{"formula": "Mg₂SnSe₄", "sg": "Fd3̄m", "xc": "hybrid DFT (HSE06)", "theoretical electronic band gap [eV]": 0.45}
{"formula": "Sr₂In₆Cd", "sg": "P3̄m1", "xc": "OFR2", "remark": "doubtful: it includes the strain energy of another functional's geometry", "enthalpy of formation [eV/atom]": -0.38}
{"formula": "Sr₄AuAg₃", "sg": "Pmm2", "case": "with the lattice vectors of Sr₄AuZn₃", "xc": "r2SCAN+rVV10", "density of states within about 0.2 eV of the Fermi energy [states/eV per atom]": 0.581}
{"formula": "minium (Pb₃O₄)", "case": "[110] axis strained uniaxially by -3.6%", "xc": "DFT (PBEsol)", "conduction-band effective mass [m₀]": 0.35}
{"formula": "CoAu5", "sg": "P4/mmm", "xc": "MACE-MPA-0 (machine-learned potential)", "enthalpy of formation [eV/atom]": 0.10}
{"formula": "TaNb₃As₂P₂", "sg": "Cm", "case": "+2.25% (001) biaxial strain", "xc": "r2SCAN+rVV10", "E_strained − E_unstrained [meV/atom]": 15.55, "direction-averaged in-plane stress σ_ip (positive for tension) [GPa]": 6.597}
{"formula": "La2Ga2In2O", "sg": "I4/mmm", "xc": "SevenNet-l3i5 (machine-learned potential)", "C44 [GPa]": 11.53, "polycrystalline Poisson's ratio ν (Hill average)": 0.323, "longitudinal wave speed c_L in a polycrystal [km/s]": 3.296, "polycrystalline shear wave velocity [km/s]": 1.684, "θ_D from elastic constants [K]": 193.4}
{"formula": "Sr₂CuO₂I", "sg": "R3̄m", "xc": "DFT (PBEsol)", "volume [Å³ per atom]": 23.2}
{"formula": "CuAgSc2S3Te", "sg": "Cm", "case": "on the lattice of CuAgAl2S3Te", "xc": "MS2", "conduction-band effective mass [m₀]": 0.68}
{"formula": "TaTi2Se6", "sg": "C2/m", "case": "-2.4% biaxial strain in the (001) plane", "xc": "HSEsol", "theoretical electronic band gap [eV]": 0.00}
{"formula": "Sn₂GeC", "sg": "I4̄2d", "xc": "r2SCANh", "theoretical electronic band gap [eV]": 0.50}
{"formula": "Mg₂RuFeO₆", "sg": "R3", "case": "R3-type order, 100% pairs of dissimilar atoms", "xc": "DFT (PBEsol)", "remark": "doubtful", "largest local magnetic moment (spin contribution) [Bohr magnetons]": 3.438}